crystal  space group  case  functional  mean atomic volume [A^3/atom]
NpPt  Cmcm  +3% biaxial strain in the (001) plane  GGA-PBEsol  21.6